DFT results

Within SCAN, PbHgSTe (space group Pmm2) is found to have a density of states within about 0.2 eV of the Fermi level of 0.054 states/eV per atom.